Relaxed structures from a DFT study of these cases:
- a 2-atom Ni cluster on bare wurtzite ZnO(10-10)
- a single Ni adatom on bare wurtzite ZnO(10-10)
- a 3-atom Ni cluster on bare wurtzite ZnO(10-10)
- a 4-atom Ni cluster on bare wurtzite ZnO(10-10)
- a 5-atom Ni cluster on bare wurtzite ZnO(10-10)
- a 6-atom Ni cluster on bare wurtzite ZnO(10-10)

They can include metastable forms and reference structures, such as a clean host or a free molecule. Learned potentials proposed many of the starting structures, and made any amorphous part.

A slab (Ni6O64Zn64, net moment 6 μB), relaxed in r2SCAN+rVV10 with the first 64 atoms held:
134
Lattice="12.9027 0 0 0 10.3924 0 0 0 27.8" pbc="T T F"
O 1.607 1.972 2
O 4.833 1.972 2
O 8.059 1.972 2
O 11.284 1.972 2
O 1.607 7.168 2
O 4.833 7.168 2
O 8.059 7.168 2
O 11.284 7.168 2
Zn 1.607 0.163 2.344
Zn 4.833 0.163 2.344
Zn 8.059 0.163 2.344
Zn 11.284 0.163 2.344
Zn 1.607 5.359 2.344
Zn 4.833 5.359 2.344
Zn 8.059 5.359 2.344
Zn 11.284 5.359 2.344
Zn 3.22 2.578 2.815
Zn 6.446 2.578 2.815
Zn 9.671 2.578 2.815
Zn 12.897 2.578 2.815
Zn 3.22 7.774 2.815
Zn 6.446 7.774 2.815
Zn 9.671 7.774 2.815
Zn 12.897 7.774 2.815
O 3.22 4.541 2.964
O 6.446 4.541 2.964
O 9.671 4.541 2.964
O 12.897 4.541 2.964
O 3.22 9.737 2.964
O 6.446 9.737 2.964
O 9.671 9.737 2.964
O 12.897 9.737 2.964
O 3.22 1.941 4.765
O 6.446 1.941 4.765
O 9.671 1.941 4.765
O 12.897 1.941 4.765
O 3.22 7.137 4.765
O 6.446 7.137 4.765
O 9.671 7.137 4.765
O 12.897 7.137 4.765
Zn 3.22 5.179 4.878
Zn 6.446 5.179 4.878
Zn 9.671 5.179 4.878
Zn 12.897 5.179 4.878
Zn 3.22 10.376 4.878
Zn 6.446 10.376 4.878
Zn 9.671 10.376 4.878
Zn 12.897 10.376 4.878
Zn 1.607 2.556 5.675
Zn 4.833 2.556 5.675
Zn 8.059 2.556 5.675
Zn 11.284 2.556 5.675
Zn 1.607 7.752 5.675
Zn 4.833 7.752 5.675
Zn 8.059 7.752 5.675
Zn 11.284 7.752 5.675
O 1.607 4.53 5.758
O 4.833 4.53 5.758
O 8.059 4.53 5.758
O 11.284 4.53 5.758
O 1.607 9.726 5.758
O 4.833 9.726 5.758
O 8.059 9.726 5.758
O 11.284 9.726 5.758
O 1.607 7.133 7.534
O 4.865 7.128 7.55
O 11.252 7.128 7.55
O 1.607 1.934 7.56
O 4.856 1.94 7.562
O 8.059 1.916 7.564
O 11.261 1.94 7.562
Zn 1.607 5.173 7.627
Zn 4.843 5.162 7.638
Zn 8.059 5.187 7.648
Zn 11.274 5.163 7.637
O 8.059 7.165 7.623
Zn 1.607 10.355 7.614
Zn 4.886 10.358 7.619
Zn 11.231 10.358 7.619
Zn 8.058 10.323 7.656
Zn 3.231 2.568 8.423
Zn 12.886 2.568 8.423
Zn 3.232 7.78 8.415
Zn 12.885 7.78 8.417
Zn 6.462 2.59 8.458
Zn 9.655 2.59 8.458
O -0.001 4.52 8.534
O 3.215 4.52 8.534
O 3.246 9.747 8.471
O 12.871 9.747 8.471
O 6.448 4.551 8.577
O 9.669 4.551 8.577
Zn 6.416 7.755 8.557
Zn 9.702 7.755 8.558
O 6.447 9.729 8.601
O 9.67 9.729 8.601
O 3.243 7.136 10.238
O 12.875 7.136 10.24
O 3.239 1.901 10.34
O 12.878 1.901 10.339
Zn 3.267 10.311 10.349
Zn 12.849 10.31 10.349
O 6.457 1.909 10.371
O 9.66 1.909 10.372
Zn 3.255 5.196 10.421
Zn 12.86 5.196 10.42
Zn 6.425 5.207 10.529
Zn 9.691 5.207 10.529
O 6.358 7.185 10.499
O 9.76 7.185 10.5
Zn 6.478 10.324 10.529
Zn 9.638 10.325 10.528
Zn 1.607 2.623 10.979
Zn 4.845 2.733 10.978
Zn 11.272 2.734 10.977
Zn 8.058 2.773 10.972
Zn 8.059 7.881 11.063
O 1.607 9.68 11.073
Zn 1.608 7.658 11.221
O 1.606 4.471 11.305
O 4.807 4.541 11.323
O 11.309 4.542 11.324
O 8.058 4.585 11.306
Zn 4.683 7.742 11.428
Zn 11.435 7.741 11.431
O 8.058 9.714 11.388
O 4.823 9.779 11.379
O 11.292 9.778 11.376
Ni 1.602 5.68 12.766
Ni 1.605 9.494 12.994
Ni 3.972 9.484 13.039
Ni 12.138 9.489 13.041
Ni 0.435 7.538 13.443
Ni 2.776 7.535 13.441

A slab (Ni6O64Zn64, net moment 5.9 μB), relaxed in r2SCAN+rVV10 with the first 64 atoms held:
134
Lattice="12.9027 0 0 0 10.3924 0 0 0 27.8" pbc="T T F"
O 1.607 1.972 2
O 4.833 1.972 2
O 8.059 1.972 2
O 11.284 1.972 2
O 1.607 7.168 2
O 4.833 7.168 2
O 8.059 7.168 2
O 11.284 7.168 2
Zn 1.607 0.163 2.344
Zn 4.833 0.163 2.344
Zn 8.059 0.163 2.344
Zn 11.284 0.163 2.344
Zn 1.607 5.359 2.344
Zn 4.833 5.359 2.344
Zn 8.059 5.359 2.344
Zn 11.284 5.359 2.344
Zn 3.22 2.578 2.815
Zn 6.446 2.578 2.815
Zn 9.671 2.578 2.815
Zn 12.897 2.578 2.815
Zn 3.22 7.774 2.815
Zn 6.446 7.774 2.815
Zn 9.671 7.774 2.815
Zn 12.897 7.774 2.815
O 3.22 4.541 2.964
O 6.446 4.541 2.964
O 9.671 4.541 2.964
O 12.897 4.541 2.964
O 3.22 9.737 2.964
O 6.446 9.737 2.964
O 9.671 9.737 2.964
O 12.897 9.737 2.964
O 3.22 1.941 4.765
O 6.446 1.941 4.765
O 9.671 1.941 4.765
O 12.897 1.941 4.765
O 3.22 7.137 4.765
O 6.446 7.137 4.765
O 9.671 7.137 4.765
O 12.897 7.137 4.765
Zn 3.22 5.179 4.878
Zn 6.446 5.179 4.878
Zn 9.671 5.179 4.878
Zn 12.897 5.179 4.878
Zn 3.22 10.376 4.878
Zn 6.446 10.376 4.878
Zn 9.671 10.376 4.878
Zn 12.897 10.376 4.878
Zn 1.607 2.556 5.675
Zn 4.833 2.556 5.675
Zn 8.059 2.556 5.675
Zn 11.284 2.556 5.675
Zn 1.607 7.752 5.675
Zn 4.833 7.752 5.675
Zn 8.059 7.752 5.675
Zn 11.284 7.752 5.675
O 1.607 4.53 5.758
O 4.833 4.53 5.758
O 8.059 4.53 5.758
O 11.284 4.53 5.758
O 1.607 9.726 5.758
O 4.833 9.726 5.758
O 8.059 9.726 5.758
O 11.284 9.726 5.758
O 8.056 1.934 7.547
O 11.286 1.934 7.546
O 1.588 1.946 7.585
O 4.852 1.946 7.586
Zn 1.621 5.144 7.636
Zn 4.818 5.144 7.636
Zn 8.036 5.165 7.615
Zn 11.308 5.166 7.615
O 1.611 7.126 7.566
O 4.83 7.126 7.566
O 8.048 7.14 7.567
O 11.294 7.141 7.568
Zn 1.609 10.366 7.638
Zn 4.83 10.366 7.637
Zn 8.058 10.366 7.623
Zn 11.285 10.366 7.623
Zn 9.672 2.614 8.427
Zn 9.671 7.747 8.435
Zn 0.007 7.78 8.443
Zn 3.22 7.779 8.447
Zn 6.434 7.78 8.443
Zn 3.219 2.569 8.463
Zn 6.485 2.572 8.504
Zn 12.858 2.573 8.502
O 6.443 4.542 8.547
O 12.899 4.543 8.55
O 9.672 4.582 8.505
O 3.22 4.534 8.577
O 3.22 9.742 8.572
O 6.456 9.741 8.57
O 9.672 9.707 8.555
O 12.886 9.74 8.572
O 9.674 1.983 10.243
Zn 9.673 0.051 10.373
O 3.219 1.943 10.394
O 6.504 1.965 10.413
O 12.838 1.969 10.409
Zn 6.384 5.143 10.446
Zn 9.674 5.095 10.396
O 0.002 7.125 10.369
O 3.22 7.122 10.365
O 6.44 7.126 10.369
O 9.671 7.104 10.373
Zn 0.04 0.019 10.462
Zn 6.398 0.014 10.46
Zn 0.055 5.141 10.45
Zn 3.219 5.15 10.522
Zn 3.22 10.372 10.52
Zn 1.581 2.732 11.018
Zn 4.858 2.731 11.015
Zn 1.618 7.95 10.987
Zn 4.822 7.947 10.989
Zn 8.056 7.871 11.01
Zn 11.287 7.871 10.999
O 8.023 4.527 11.255
O 11.32 4.547 11.282
O 1.597 9.759 11.345
O 4.842 9.758 11.346
Zn 8.133 2.49 11.437
Zn 11.216 2.5 11.445
O 1.611 4.552 11.363
O 4.829 4.551 11.361
O 8.044 9.73 11.351
O 11.298 9.723 11.351
Ni 10.786 0.43 12.842
Ni 8.549 0.396 12.861
Ni 8.553 4.405 13.033
Ni 10.785 4.414 13.065
Ni 9.666 2.352 13.382
Ni 9.663 3.922 14.986

A slab (Ni6O64Zn64, net moment 5.9 μB), relaxed in r2SCAN+rVV10 with the first 64 atoms held:
134
Lattice="12.9027 0 0 0 10.3924 0 0 0 27.8" pbc="T T F"
O 1.607 1.972 2
O 4.833 1.972 2
O 8.059 1.972 2
O 11.284 1.972 2
O 1.607 7.168 2
O 4.833 7.168 2
O 8.059 7.168 2
O 11.284 7.168 2
Zn 1.607 0.163 2.344
Zn 4.833 0.163 2.344
Zn 8.059 0.163 2.344
Zn 11.284 0.163 2.344
Zn 1.607 5.359 2.344
Zn 4.833 5.359 2.344
Zn 8.059 5.359 2.344
Zn 11.284 5.359 2.344
Zn 3.22 2.578 2.815
Zn 6.446 2.578 2.815
Zn 9.671 2.578 2.815
Zn 12.897 2.578 2.815
Zn 3.22 7.774 2.815
Zn 6.446 7.774 2.815
Zn 9.671 7.774 2.815
Zn 12.897 7.774 2.815
O 3.22 4.541 2.964
O 6.446 4.541 2.964
O 9.671 4.541 2.964
O 12.897 4.541 2.964
O 3.22 9.737 2.964
O 6.446 9.737 2.964
O 9.671 9.737 2.964
O 12.897 9.737 2.964
O 3.22 1.941 4.765
O 6.446 1.941 4.765
O 9.671 1.941 4.765
O 12.897 1.941 4.765
O 3.22 7.137 4.765
O 6.446 7.137 4.765
O 9.671 7.137 4.765
O 12.897 7.137 4.765
Zn 3.22 5.179 4.878
Zn 6.446 5.179 4.878
Zn 9.671 5.179 4.878
Zn 12.897 5.179 4.878
Zn 3.22 10.376 4.878
Zn 6.446 10.376 4.878
Zn 9.671 10.376 4.878
Zn 12.897 10.376 4.878
Zn 1.607 2.556 5.675
Zn 4.833 2.556 5.675
Zn 8.059 2.556 5.675
Zn 11.284 2.556 5.675
Zn 1.607 7.752 5.675
Zn 4.833 7.752 5.675
Zn 8.059 7.752 5.675
Zn 11.284 7.752 5.675
O 1.607 4.53 5.758
O 4.833 4.53 5.758
O 8.059 4.53 5.758
O 11.284 4.53 5.758
O 1.607 9.726 5.758
O 4.833 9.726 5.758
O 8.059 9.726 5.758
O 11.284 9.726 5.758
O 1.586 1.949 7.589
O 4.852 1.948 7.587
O 8.058 1.936 7.552
O 11.285 1.938 7.553
Zn 1.621 5.144 7.636
Zn 4.819 5.143 7.636
Zn 8.036 5.166 7.614
Zn 11.306 5.167 7.614
O 1.611 7.125 7.567
O 4.829 7.124 7.567
O 8.05 7.14 7.57
O 11.295 7.141 7.57
Zn 1.614 10.368 7.632
Zn 4.828 10.367 7.633
Zn 8.056 10.366 7.62
Zn 11.285 10.367 7.62
Zn 9.67 2.617 8.43
Zn 9.672 7.747 8.437
Zn 0.008 7.779 8.442
Zn 3.22 7.781 8.447
Zn 6.432 7.779 8.441
Zn 3.221 2.571 8.462
Zn 6.484 2.575 8.503
Zn 12.858 2.579 8.504
O 9.671 4.585 8.515
O 3.22 4.536 8.582
O 6.445 4.545 8.555
O 12.897 4.548 8.556
O 3.22 9.744 8.574
O 6.453 9.74 8.566
O 9.671 9.709 8.553
O 12.89 9.741 8.561
O 9.667 1.997 10.26
Zn 0.07 0.026 10.438
Zn 6.378 0.023 10.447
Zn 9.664 0.061 10.362
O 3.219 1.945 10.395
O 6.501 1.973 10.417
O 12.841 1.976 10.421
Zn 9.672 5.096 10.404
O 3.219 7.125 10.367
O 6.439 7.125 10.371
O 9.677 7.107 10.386
O 12.9 7.132 10.376
Zn 0.048 5.148 10.454
Zn 6.391 5.142 10.453
Zn 3.22 5.154 10.524
Zn 3.223 10.373 10.52
Zn 1.589 2.743 11.017
Zn 4.854 2.739 11.019
Zn 4.823 7.947 10.991
Zn 8.055 7.886 10.987
Zn 11.288 7.896 10.999
Zn 1.619 7.95 10.991
O 8.028 4.539 11.294
O 11.318 4.525 11.289
O 8.03 9.741 11.325
O 11.314 9.759 11.305
Zn 8.12 2.48 11.449
Zn 11.211 2.473 11.432
O 1.607 4.561 11.368
O 4.831 4.558 11.369
O 1.603 9.76 11.35
O 4.84 9.757 11.353
Ni 8.54 0.35 12.847
Ni 10.806 0.323 12.845
Ni 8.554 4.382 13.071
Ni 10.799 4.381 13.062
Ni 9.674 2.355 13.369
Ni 9.684 0.66 14.767

A slab (Ni6O64Zn64, net moment 6 μB), relaxed in r2SCAN+rVV10 with the first 64 atoms held:
134
Lattice="12.9027 0 0 0 10.3924 0 0 0 27.8" pbc="T T F"
O 1.607 1.972 2
O 4.833 1.972 2
O 8.059 1.972 2
O 11.284 1.972 2
O 1.607 7.168 2
O 4.833 7.168 2
O 8.059 7.168 2
O 11.284 7.168 2
Zn 1.607 0.163 2.344
Zn 4.833 0.163 2.344
Zn 8.059 0.163 2.344
Zn 11.284 0.163 2.344
Zn 1.607 5.359 2.344
Zn 4.833 5.359 2.344
Zn 8.059 5.359 2.344
Zn 11.284 5.359 2.344
Zn 3.22 2.578 2.815
Zn 6.446 2.578 2.815
Zn 9.671 2.578 2.815
Zn 12.897 2.578 2.815
Zn 3.22 7.774 2.815
Zn 6.446 7.774 2.815
Zn 9.671 7.774 2.815
Zn 12.897 7.774 2.815
O 3.22 4.541 2.964
O 6.446 4.541 2.964
O 9.671 4.541 2.964
O 12.897 4.541 2.964
O 3.22 9.737 2.964
O 6.446 9.737 2.964
O 9.671 9.737 2.964
O 12.897 9.737 2.964
O 3.22 1.941 4.765
O 6.446 1.941 4.765
O 9.671 1.941 4.765
O 12.897 1.941 4.765
O 3.22 7.137 4.765
O 6.446 7.137 4.765
O 9.671 7.137 4.765
O 12.897 7.137 4.765
Zn 3.22 5.179 4.878
Zn 6.446 5.179 4.878
Zn 9.671 5.179 4.878
Zn 12.897 5.179 4.878
Zn 3.22 10.376 4.878
Zn 6.446 10.376 4.878
Zn 9.671 10.376 4.878
Zn 12.897 10.376 4.878
Zn 1.607 2.556 5.675
Zn 4.833 2.556 5.675
Zn 8.059 2.556 5.675
Zn 11.284 2.556 5.675
Zn 1.607 7.752 5.675
Zn 4.833 7.752 5.675
Zn 8.059 7.752 5.675
Zn 11.284 7.752 5.675
O 1.607 4.53 5.758
O 4.833 4.53 5.758
O 8.059 4.53 5.758
O 11.284 4.53 5.758
O 1.607 9.726 5.758
O 4.833 9.726 5.758
O 8.059 9.726 5.758
O 11.284 9.726 5.758
O 4.833 1.935 7.529
O 1.577 1.934 7.552
O 8.088 1.935 7.553
O 11.284 1.951 7.619
Zn 1.562 5.151 7.627
Zn 4.833 5.171 7.617
Zn 8.104 5.151 7.627
O 1.578 7.131 7.555
O 4.832 7.147 7.564
O 8.088 7.131 7.554
O 11.284 7.119 7.568
Zn 1.575 10.368 7.628
Zn 4.831 10.373 7.616
Zn 8.091 10.369 7.626
Zn 11.285 5.123 7.66
Zn 11.284 10.373 7.657
Zn 3.208 2.614 8.405
Zn 6.458 2.612 8.409
Zn 3.197 7.749 8.418
Zn 6.469 7.749 8.416
O 3.21 4.575 8.491
O 6.456 4.573 8.49
Zn 9.686 7.76 8.47
Zn 12.882 7.761 8.47
O 3.208 9.71 8.518
O 6.458 9.71 8.511
Zn 0.023 2.56 8.576
Zn 9.643 2.561 8.576
O 9.674 4.531 8.578
O 12.895 4.529 8.578
O 9.667 9.73 8.61
O 12.899 9.729 8.609
O 3.252 1.971 10.223
O 6.415 1.972 10.228
Zn 3.234 0.039 10.341
Zn 6.436 0.041 10.332
O 3.161 7.1 10.335
O 6.506 7.099 10.331
Zn 3.114 5.081 10.408
Zn 6.554 5.081 10.406
O 0.011 7.087 10.386
O 9.654 7.089 10.387
Zn 9.707 0.024 10.528
Zn 12.856 0.022 10.528
O 0.064 1.959 10.494
O 9.602 1.961 10.493
Zn 0.033 5.065 10.55
Zn 9.635 5.067 10.549
Zn 4.835 7.732 10.927
Zn 11.284 2.721 11.044
Zn 1.589 7.918 11.006
Zn 8.075 7.918 11.006
Zn 11.284 7.874 10.99
Zn 4.831 2.585 11.203
O 4.834 4.721 11.214
O 4.842 9.607 11.203
O 1.626 4.431 11.348
O 8.042 4.435 11.349
O 11.285 4.554 11.343
O 11.281 9.691 11.344
O 1.636 9.758 11.392
O 8.02 9.759 11.392
Zn 1.794 2.542 11.54
Zn 7.873 2.548 11.546
Ni 4.805 0.419 12.7
Ni 2.392 0.421 12.796
Ni 7.321 0.439 12.805
Ni 4.839 4.203 13.001
Ni 3.67 2.273 13.459
Ni 5.973 2.258 13.452

A slab (Ni6O64Zn64, net moment 6.1 μB), relaxed in r2SCAN+rVV10 with the first 64 atoms held:
134
Lattice="12.9027 0 0 0 10.3924 0 0 0 27.8" pbc="T T F"
O 1.607 1.972 2
O 4.833 1.972 2
O 8.059 1.972 2
O 11.284 1.972 2
O 1.607 7.168 2
O 4.833 7.168 2
O 8.059 7.168 2
O 11.284 7.168 2
Zn 1.607 0.163 2.344
Zn 4.833 0.163 2.344
Zn 8.059 0.163 2.344
Zn 11.284 0.163 2.344
Zn 1.607 5.359 2.344
Zn 4.833 5.359 2.344
Zn 8.059 5.359 2.344
Zn 11.284 5.359 2.344
Zn 3.22 2.578 2.815
Zn 6.446 2.578 2.815
Zn 9.671 2.578 2.815
Zn 12.897 2.578 2.815
Zn 3.22 7.774 2.815
Zn 6.446 7.774 2.815
Zn 9.671 7.774 2.815
Zn 12.897 7.774 2.815
O 3.22 4.541 2.964
O 6.446 4.541 2.964
O 9.671 4.541 2.964
O 12.897 4.541 2.964
O 3.22 9.737 2.964
O 6.446 9.737 2.964
O 9.671 9.737 2.964
O 12.897 9.737 2.964
O 3.22 1.941 4.765
O 6.446 1.941 4.765
O 9.671 1.941 4.765
O 12.897 1.941 4.765
O 3.22 7.137 4.765
O 6.446 7.137 4.765
O 9.671 7.137 4.765
O 12.897 7.137 4.765
Zn 3.22 5.179 4.878
Zn 6.446 5.179 4.878
Zn 9.671 5.179 4.878
Zn 12.897 5.179 4.878
Zn 3.22 10.376 4.878
Zn 6.446 10.376 4.878
Zn 9.671 10.376 4.878
Zn 12.897 10.376 4.878
Zn 1.607 2.556 5.675
Zn 4.833 2.556 5.675
Zn 8.059 2.556 5.675
Zn 11.284 2.556 5.675
Zn 1.607 7.752 5.675
Zn 4.833 7.752 5.675
Zn 8.059 7.752 5.675
Zn 11.284 7.752 5.675
O 1.607 4.53 5.758
O 4.833 4.53 5.758
O 8.059 4.53 5.758
O 11.284 4.53 5.758
O 1.607 9.726 5.758
O 4.833 9.726 5.758
O 8.059 9.726 5.758
O 11.284 9.726 5.758
O 1.609 1.931 7.54
O 11.286 1.935 7.548
O 4.823 1.944 7.577
O 8.081 1.949 7.589
Zn 4.845 5.146 7.637
Zn 8.046 5.142 7.64
Zn 1.628 5.166 7.617
Zn 11.258 5.165 7.617
O 1.614 7.14 7.566
O 4.836 7.126 7.564
O 8.053 7.124 7.565
O 11.271 7.14 7.566
Zn 1.606 10.363 7.627
Zn 4.834 10.364 7.639
Zn 8.057 10.368 7.639
Zn 11.284 10.367 7.625
Zn 0 2.606 8.439
Zn 3.23 7.775 8.444
Zn 6.444 7.779 8.447
Zn 9.656 7.781 8.442
Zn 12.894 7.752 8.435
Zn 3.186 2.576 8.482
Zn 6.446 2.569 8.468
Zn 9.717 2.574 8.508
O 3.221 4.545 8.547
O 12.895 4.575 8.497
O 6.443 4.534 8.574
O 9.669 4.543 8.556
O 3.211 9.734 8.565
O 6.447 9.741 8.569
O 9.681 9.742 8.572
O 12.893 9.711 8.557
O 0.019 2 10.262
Zn 12.897 0.065 10.384
O 6.444 1.948 10.398
O 3.178 1.962 10.366
O 9.741 1.968 10.415
Zn 12.887 5.077 10.391
O 3.227 7.115 10.364
O 6.439 7.121 10.365
O 9.655 7.126 10.364
O 12.892 7.089 10.361
Zn 3.255 0.014 10.463
Zn 9.633 0.015 10.469
Zn 3.259 5.128 10.459
Zn 6.434 5.146 10.524
Zn 9.622 5.14 10.464
Zn 6.441 10.377 10.52
Zn 4.796 2.721 11.039
Zn 8.09 2.729 11.009
Zn 1.603 7.853 10.998
Zn 4.835 7.947 10.986
Zn 11.282 7.861 10.992
Zn 8.041 7.95 10.983
O 8.049 4.549 11.348
O 1.615 4.554 11.287
O 11.257 4.562 11.301
O 1.608 9.702 11.316
O 11.273 9.708 11.344
O 4.82 9.757 11.337
O 8.066 9.76 11.337
O 4.827 4.547 11.362
Zn 1.575 2.492 11.451
Zn 11.36 2.48 11.472
Ni 1.216 0.427 12.826
Ni 11.818 0.342 12.866
Ni 1.225 4.353 13.127
Ni 11.84 4.375 13.074
Ni 12.799 2.32 13.391
Ni 2.104 2.318 13.916

A slab (Ni6O64Zn64, net moment 6 μB), relaxed in r2SCAN+rVV10 with the first 64 atoms held:
134
Lattice="12.9027 0 0 0 10.3924 0 0 0 27.8" pbc="T T F"
O 1.607 1.972 2
O 4.833 1.972 2
O 8.059 1.972 2
O 11.284 1.972 2
O 1.607 7.168 2
O 4.833 7.168 2
O 8.059 7.168 2
O 11.284 7.168 2
Zn 1.607 0.163 2.344
Zn 4.833 0.163 2.344
Zn 8.059 0.163 2.344
Zn 11.284 0.163 2.344
Zn 1.607 5.359 2.344
Zn 4.833 5.359 2.344
Zn 8.059 5.359 2.344
Zn 11.284 5.359 2.344
Zn 3.22 2.578 2.815
Zn 6.446 2.578 2.815
Zn 9.671 2.578 2.815
Zn 12.897 2.578 2.815
Zn 3.22 7.774 2.815
Zn 6.446 7.774 2.815
Zn 9.671 7.774 2.815
Zn 12.897 7.774 2.815
O 3.22 4.541 2.964
O 6.446 4.541 2.964
O 9.671 4.541 2.964
O 12.897 4.541 2.964
O 3.22 9.737 2.964
O 6.446 9.737 2.964
O 9.671 9.737 2.964
O 12.897 9.737 2.964
O 3.22 1.941 4.765
O 6.446 1.941 4.765
O 9.671 1.941 4.765
O 12.897 1.941 4.765
O 3.22 7.137 4.765
O 6.446 7.137 4.765
O 9.671 7.137 4.765
O 12.897 7.137 4.765
Zn 3.22 5.179 4.878
Zn 6.446 5.179 4.878
Zn 9.671 5.179 4.878
Zn 12.897 5.179 4.878
Zn 3.22 10.376 4.878
Zn 6.446 10.376 4.878
Zn 9.671 10.376 4.878
Zn 12.897 10.376 4.878
Zn 1.607 2.556 5.675
Zn 4.833 2.556 5.675
Zn 8.059 2.556 5.675
Zn 11.284 2.556 5.675
Zn 1.607 7.752 5.675
Zn 4.833 7.752 5.675
Zn 8.059 7.752 5.675
Zn 11.284 7.752 5.675
O 1.607 4.53 5.758
O 4.833 4.53 5.758
O 8.059 4.53 5.758
O 11.284 4.53 5.758
O 1.607 9.726 5.758
O 4.833 9.726 5.758
O 8.059 9.726 5.758
O 11.284 9.726 5.758
O 8.056 1.935 7.546
O 11.287 1.935 7.546
O 1.588 1.946 7.585
O 4.852 1.947 7.586
Zn 1.621 5.144 7.636
Zn 4.818 5.144 7.636
Zn 8.035 5.165 7.616
Zn 11.309 5.167 7.615
O 1.611 7.126 7.566
O 4.83 7.126 7.566
O 8.048 7.14 7.568
O 11.295 7.141 7.568
Zn 1.609 10.366 7.638
Zn 4.83 10.366 7.637
Zn 8.058 10.367 7.623
Zn 11.285 10.366 7.623
Zn 9.672 2.616 8.425
Zn 9.671 7.747 8.434
Zn 0.008 7.781 8.443
Zn 3.22 7.779 8.448
Zn 6.433 7.78 8.443
Zn 3.22 2.569 8.464
Zn 6.485 2.574 8.505
Zn 12.858 2.574 8.504
O 6.442 4.543 8.549
O 9.673 4.584 8.506
O 3.22 4.534 8.577
O 12.899 4.543 8.551
O 3.22 9.742 8.572
O 6.456 9.741 8.57
O 9.671 9.707 8.554
O 12.886 9.741 8.572
O 9.672 1.986 10.24
Zn 9.674 0.053 10.372
O 3.22 1.945 10.394
O 6.504 1.966 10.413
O 12.838 1.971 10.412
Zn 6.385 5.145 10.448
Zn 9.674 5.096 10.398
O 0.003 7.127 10.368
O 3.22 7.124 10.366
O 6.439 7.129 10.369
O 9.671 7.106 10.372
Zn 0.04 0.019 10.462
Zn 6.396 0.016 10.46
Zn 0.055 5.143 10.452
Zn 3.22 5.151 10.524
Zn 3.22 10.374 10.522
Zn 1.582 2.733 11.02
Zn 4.858 2.734 11.017
Zn 4.822 7.948 10.991
Zn 8.056 7.873 11.008
Zn 11.288 7.874 11
Zn 1.618 7.95 10.99
O 8.023 4.532 11.258
O 11.321 4.544 11.28
O 8.045 9.729 11.347
O 1.597 9.761 11.347
O 4.842 9.759 11.347
Zn 8.132 2.491 11.438
Zn 11.213 2.498 11.443
O 1.611 4.553 11.365
O 4.83 4.554 11.362
O 11.299 9.726 11.351
Ni 10.789 0.425 12.843
Ni 8.549 0.393 12.858
Ni 8.553 4.399 13.036
Ni 10.785 4.41 13.061
Ni 9.665 2.347 13.381
Ni 9.673 3.914 14.985
